rutile MgF2 [P42/mnm], +1% biaxial strain in the (001) plane | PBE | total energy per atom referenced to zero strain: 0.849 meV per atom | average in-plane normal stress (+ tensile, − compressive): 1.694 GPa
orthorhombic ordered NaTa₀.₅Nb₀.₅O₃ [Amm2], +0.8% strain applied along the [010] axis | MACE-MPA-0 (machine-learned potential) | total energy per atom referenced to zero strain: 0.456 meV per atom | uniaxial tensile stress (negative in compression): 1.415 GPa
trigonal ordered ZnSe₀.₅S₀.₅ [P3m1], -2% strain applied along the [112̄0] axis | Stillinger-Weber (force field) | total energy per atom referenced to zero strain: 2.311 meV per atom | uniaxial tensile stress (negative in compression): -1.771 GPa
rhombohedral ordered Cd₀.₂Hg₀.₈S [R3m], (0001) in-plane biaxial strain of -0.8% | Stillinger-Weber (force field) | total energy per atom referenced to zero strain: 1.199 meV per atom | average in-plane normal stress (+ tensile, − compressive): -0.962 GPa
BN, isolated sheet, under an in-plane biaxial strain of +1.5% | PBE | total energy per atom referenced to zero strain: 12.19 meV per atom | mean in-plane 2D stress (positive = tensile): 4.961 N/m
hexagonal ordered W₀.₅Mo₀.₅Se₂ [P6̄m2], ε_biax = +2% in the (0001) plane, all other strains zero | GFN1-xTB (tight binding) (remark: doubtful: it relaxed to a cell whose proportions differ from the given one's by over 8%) | total energy per atom referenced to zero strain: 8.395 meV per atom | average in-plane normal stress (+ tensile, − compressive): 3.368 GPa
orthorhombic ScNbSi₂ [Pmc2₁], (001) in-plane biaxial strain of -1.5% | PET-OMat-S (machine-learned potential) | total energy per atom referenced to zero strain: 6.374 meV per atom | average in-plane normal stress (+ tensile, − compressive): -4.177 GPa
Ba2LaNbO6 [C2/m], -1% biaxial strain in the (100) plane | PBE | total energy per atom referenced to zero strain: 2.794 meV per atom | average in-plane normal stress (+ tensile, − compressive): -2.564 GPa
tetragonal ordered Hf₀.₅Zr₀.₅Se₂ [I4̄m2], -3% strain applied along the [001] axis | PBE | total energy per atom referenced to zero strain: 2.529 meV per atom | uniaxial tensile stress (negative in compression): -1.022 GPa
orthorhombic Hf₂ZrNbO₈ [Pmm2], +1.5% strain applied along the [100] axis | PBE | total energy per atom referenced to zero strain: 1.763 meV per atom | uniaxial tensile stress (negative in compression): 3.417 GPa
α-Si₃N₄, (0001) in-plane biaxial strain of +0.5% | PBEsol | total energy per atom referenced to zero strain: 0.712 meV per atom | average in-plane normal stress (+ tensile, − compressive): 2.360 GPa
trigonal ordered Si₀.₅Sn₀.₂₅Ge₀.₂₅ [P31m], ε_biax = -3% in the (0001) plane, all other strains zero | GFN1-xTB (tight binding) | total energy per atom referenced to zero strain: 26.67 meV per atom | average in-plane normal stress (+ tensile, − compressive): -6.140 GPa
zinc-blende SiC, +3% [110] uniaxial strain, lateral dimensions fixed | PET-MAD-S 1.6 (machine-learned potential) | total energy per atom referenced to zero strain: 13.22 meV per atom | uniaxial tensile stress (negative in compression): 13.24 GPa
hexagonal Ta₂VN₃ [P6̄], (0001) in-plane biaxial strain of -2.25% | LAK | total energy per atom referenced to zero strain: 24.04 meV per atom | average in-plane normal stress (+ tensile, − compressive): -16.04 GPa
SiGe [Pmma], +2.4% biaxial strain in the (100) plane | GFN1-xTB (tight binding) | total energy per atom referenced to zero strain: 12.04 meV per atom | average in-plane normal stress (+ tensile, − compressive): 3.351 GPa
hexagonal Ag₄CuAl₅ [P6̄m2], sheared by +1.12% between the [112̄0] and [0001] axes | PET-MAD-S 1.6 (machine-learned potential) | total energy per atom referenced to zero strain: 0.190 meV per atom | τ_shear: 0.341 GPa
tetragonal CaFCl [P4/nmm], (001) in-plane biaxial strain of -1.5% | MACE-MPA-0 (machine-learned potential) | total energy per atom referenced to zero strain: 2.105 meV per atom | average in-plane normal stress (+ tensile, − compressive): -1.304 GPa
wurtzite ZnO, +1% strain applied along the [112̄0] axis | LDA | total energy per atom referenced to zero strain: 0.408 meV per atom | uniaxial tensile stress (negative in compression): 1.155 GPa
β-Ge₃N₄ [P6₃/m], ε_biax = +2.4% in the (0001) plane, all other strains zero | PBE | total energy per atom referenced to zero strain: 17.95 meV per atom | average in-plane normal stress (+ tensile, − compressive): 8.866 GPa
orthorhombic Fe₄Co [Fmmm], +1.5% strain applied along the [100] axis | PET-OMat-S (machine-learned potential) | total energy per atom referenced to zero strain: 1.145 meV per atom | uniaxial tensile stress (negative in compression): 2.096 GPa
trigonal ordered Ga₀.₇₅Al₀.₂₅N [P3m1], (101̄0) in-plane biaxial strain of +1.2% | GFN1-xTB (tight binding) | total energy per atom referenced to zero strain: 2.230 meV per atom | average in-plane normal stress (+ tensile, − compressive): 2.293 GPa
tetragonal ordered Cd₀.₅Zn₀.₅O [P4̄m2], sheared by +4.5% between the [110] and [001] axes | WC | total energy per atom referenced to zero strain: 2.997 meV per atom | τ_shear: 1.535 GPa
double perovskite Ba₂CoMoO₆, ε_biax = +2% in the (001) plane, all other strains zero | SevenNet-l3i5 (machine-learned potential) | total energy per atom referenced to zero strain: 7.368 meV per atom | average in-plane normal stress (+ tensile, − compressive): 4.093 GPa
FeSi-type RuSi, (001) in-plane biaxial strain of -1.5% | MACE-MPA-0 (machine-learned potential) | total energy per atom referenced to zero strain: 6.075 meV per atom | average in-plane normal stress (+ tensile, − compressive): -5.073 GPa
tetragonal ordered Mg₀.₅Zn₀.₅Cu₃ [P4/mmm], (110) in-plane biaxial strain of +0.8% | CHGNet 0.3.0 (machine-learned potential) | total energy per atom referenced to zero strain: 0.728 meV per atom | average in-plane normal stress (+ tensile, − compressive): 1.106 GPa
Ge3SiO8 [R-3], +2.4% biaxial strain in the (0001) plane | MACE-MPA-0 (machine-learned potential) | total energy per atom referenced to zero strain: 15.57 meV per atom | average in-plane normal stress (+ tensile, − compressive): 11.43 GPa
Ga3AlAs3Sb [P3m1], -2.4% biaxial strain in the (10-10) plane | PBEsol | total energy per atom referenced to zero strain: 11.64 meV per atom | average in-plane normal stress (+ tensile, − compressive): -3.285 GPa
CuSnO2 [P4mm], +1.5% uniaxial strain along [100] | PBE+D3(BJ) (remark: doubtful) | total energy per atom referenced to zero strain: 1.309 meV per atom
rhombohedral PtNi₃Al₄ [R3], -0.5% strain applied along the [0001] axis | PET-OMAD-S (machine-learned potential) | total energy per atom referenced to zero strain: 0.189 meV per atom | uniaxial tensile stress (negative in compression): -0.933 GPa
tetragonal HfTiVN₃ [I4mm], (001) in-plane biaxial strain of -2.4% | MACE-MPA-0 (machine-learned potential) | total energy per atom referenced to zero strain: 22.04 meV per atom | average in-plane normal stress (+ tensile, − compressive): -15.46 GPa
B27 TiSi, -3.6% strain applied along the [100] axis | PET-OMat-S (machine-learned potential) | total energy per atom referenced to zero strain: 9.962 meV per atom | uniaxial tensile stress (negative in compression): -5.843 GPa
tetragonal Ge₂SiN₄ [I4̄2d], (100) in-plane biaxial strain of -0.75% | LDA | total energy per atom referenced to zero strain: 1.114 meV per atom | average in-plane normal stress (+ tensile, − compressive): -2.285 GPa